DFT results

amorphous multicomponent oxide with In, Ga and Zn cations in a mole ratio of 3:1:1, O atom (bonded to 3 In and 1 Ga; 3.96 Å from the defect) at interstitial H (charge +1; as a hydroxyl; nearest metals Ga at 2.6 Å, In at 2.6 Å, In at 2.6 Å, In at 3.0 Å and Zn at 3.2 Å) by LAK on r2SCAN geometries (remark: such values missed their lab check; a learned potential made the glass; the sign means little, as η is near 1) → ¹⁷O QCC (C_Q) -2.54 MHz
bare TiN(100), reaction [C5H4N]* + Ru(dmbd)(CO)3 → [C5H4N]Ru(dmbd)(CO)2* + CO (Ru(dmbd)(CO)3 = tricarbonyl(2,3-dimethylbutadiene)ruthenium) at a full inhibitor layer of pyridine (bound by pyridine → C5H4N* + ½ H2; 4.5 per nm²), less one molecule per cell,, 1.78 nm² cell by optB88-vdW//r2SCAN+rVV10 (remark: not checked against measurements; from a constrained structure, not a true saddle) → E<sub>TS</sub> relative to the separated reactants 3.49 eV
CH<sub>2</sub>CNH* → CH<sub>2</sub>CN* + H* step on the Ni-terminated δ-Ni<sub>2</sub>Si(100) slab (axes b < a < c) by rev-vdW-DF2 → N-H bond length in the transition state (breaking bond) 1.29 Å, imaginary frequency of the transition state (magnitude, rigid slab) 927 cm^-1, net Bader charge on the adsorbate in the activated complex -0.16 e, E<sub>ZPE</sub>(TS) − E<sub>ZPE</sub>(IS) -0.21 eV
CH<sub>3</sub>C(CH<sub>2</sub>)NCH* → CH<sub>2</sub>C(CH<sub>2</sub>)NCH* + H* on the Si-terminated CoSi<sub>2</sub>(111) surface by r2SCAN+rVV10//rev-vdW-DF2 (remark: not checked against measurements) → ΔE<sub>r</sub> (each adsorbed species calculated separately) -0.06 eV
bare Si(111), with adatoms and rest atoms (2×2), surface Si atom (bonded to 3 Si, and to Hf of the adsorbate; 1.1 Å below the adsorbate-free surface's top heavy atom) beside reacted HfCl4 (split into Cl3Hf (on Si) and Cl (on Si)), at a coverage of 0.65/nm² by r2SCAN on r2SCAN+rVV10 geometries (remark: the real surface's full reconstruction is left out; other products may be lower) → ground-state partial charge on Si from Bader analysis -0.19 e, Bader charge of Si with the core hole (hole charge included) -1.26 e
gas-phase dissociation TaMeCl2⁺ → TaMeCl + Cl⁺ by ωB97M-V//ωB97X-D3(BJ) (remark: not checked against measurements; a ground state's spin is unsure) → E<sub>diss</sub> at 0 K 10.99 eV
β-gallium(III) oxide (C2/m), nitrogen interstitial (N<sub>i</sub>), spin-polarized, total moment 1 μB at charge state +2 and 2 μB at charge state +1, not the lowest-energy structure but a metastable one at charge state +2 by DD-r2SCAN (remark: such values missed their lab check) → Franck–Condon relaxation energy in charge state +2 after a vertical transition from charge state +1 1.79 eV, Huang–Rhys factor for lattice relaxation after the charge-state change +1 → +2, evaluated in charge state +2 67, effective mode energy in charge state +2, one-dimensional +2/+1 configuration coordinate 24 meV, Franck–Condon relaxation energy in charge state +1 after a vertical transition from charge state +2 1.84 eV, Huang–Rhys factor for lattice relaxation after the charge-state change +2 → +1, evaluated in charge state +1 65, effective mode energy in charge state +1, one-dimensional +2/+1 configuration coordinate 25 meV
wurtzite zinc oxide (P6<sub>3</sub>mc), nitrogen substituting for oxygen (NO), charge +2, spin 1/2, about Cs symmetry, nucleus: Zn with 3 O at 1.95 to 1.96 Å and 1 N at 2.13 Å, 2.13 Å from the atom with the most spin, mean of 2 alike by PBEsol on HSE06 geometries (remark: this charge is never the stable one) → quadrupole coupling constant of ⁶⁷Zn 20.7 MHz, net spin within the atom's Voronoi cell 0.046 electrons
splitting of CH<sub>3</sub>C(O)NC* into co-products CH<sub>3</sub>CO* and CN* on the (0001) face of ruthenium by RPBE//rev-vdW-DF2 (remark: not checked against measurements) → ΔE<sub>r</sub> (each adsorbed species calculated separately) 0.25 eV
amorphous-phase InGaZnO<sub>4</sub>, Zn atom (with a share of the trapped electrons; neighbours O at 1.97, 2.02 and 2.07 Å; nearest metal Zn at 2.38 Å; 2.65 Å from the defect) at interstitial H (charge -1; as a hydroxyl; nearest metals Zn at 2.5 Å, Ga at 2.7 Å, Zn at 2.7 Å, In at 2.8 Å and Zn at 2.8 Å) by DFT (r2SCAN) (remark: a learned potential made the glass; metals trap two of the electrons, and in HSE06 such forms are almost never as stable as charge +1; includes a lasting rearrangement of the glass) → n<sub>s</sub>(defect) − n<sub>s</sub>(no defect) within the same atom's sphere 0.09
Si_Al at the 180° (21-30) domain wall in wurtzite AlN, kinked IDB*, kink spacing 2½ cells, migrating by kink motion, charge state +1, one defect per 82 Å² of wall by r2SCAN on r2SCAN+rVV10 geometries (remark: not checked against measurements; uncorrected for its images' field, which can attract the wall) → activation energy for the domain wall to step through the defect (easier direction) 1.615 eV, barrier to the wall stepping through the defect in the less favourable direction 1.615 eV, overall DW propagation barrier across the defect site (easier direction) 1.615 eV, overall DW propagation barrier across the defect site (harder direction) 1.673 eV
β-Si<sub>3</sub>N<sub>4</sub>(0001) terminated with 6.0 NH<sub>2</sub> and 6.0 NH groups per nm², reaction N-SiH2(NHtBu)* + NH3 → N-SiH2(NH2)* + tBuNH2 (co-reactant's ligand exchange; following N-H* + SiH2(NHtBu)2 → N-SiH2(NHtBu)* + tBuNH2; the grafted Si is bonded to one NH of the surface), 1.50 nm² supercell by RPBE//r2SCAN+rVV10 (remark: not checked against measurements) → adsorption energy of the reactant before it reacts (negative values mean binding) 0.06 eV, ΔE<sub>rxn</sub> from the separated reactants to the separated products -0.21 eV, reaction energy from separated reactants to adsorbed products, before desorption -0.16 eV, product desorption energy -0.05 eV